Computed values

## TaTi₅Fe₂ (P4̄m2)
r²SCAN-L results
remark: doubtful: it includes the strain energy of another functional's geometry
energy of mixing from Ta3Fe and Ti3Fe in the Pm-3n structure: -5.441 meV/atom